Simulation summary

crystal	symmetry	system	functional	remark	result
ordered Ge0.25Si0.75O2	No. 150	-	MACE-MPA-0 (machine-learned potential)	-	energy relative to the P3 order -0.048 meV/atom
MgGeN2	No. 160	-	GGA-PBEsol	-	shear modulus (Hill average) 70.09 GPa; Young's modulus (Hill average) 180.1 GPa; elastic constant C11 261.1 GPa; elastic constant C12 94.04 GPa; elastic constant C13 59.98 GPa
ordered Sc0.5In1.5BN3	No. 8	-	PET-OMat-S (machine-learned potential)	-	volume 12.1 Å³ per atom
ordered Sn0.25Ge0.625Si0.125	No. 156	under biaxial strain of -0.8% in the (0001) plane	PBE0	doubtful: the step to a band edge, which was taken from another method's bands, may not hold here	theoretical band gap 0.00 eV
MnTiSr2O6	No. 123	uniaxial [100] strain of +1%	DFT-LDA	not the ground state	largest spin moment on one atom 2.508 μB; energy relative to the unstrained cell 0.940 meV/atom; uniaxial stress, positive in tension 2.998 GPa
Cu2AgGe	No. 6	uniaxial [010] strain of -3%	r²SCAN	-	volume 14.2 Å³ per atom
NbFeSr4O8	No. 65	-	PBE+U	-	volume 14.6 Å³ per atom
orthorhombic ZnSiN2	-	under biaxial strain of +0.5% in the (001) plane	TPSS	-	hole mass (harmonic mean over directions) 1.130 m_e